Calculated properties

Crystal, Symmetry, Theory, Bulk modulus [GPa]
K₅LiIn₂NHS₅, "P1, #1", r²SCAN+rVV10, 22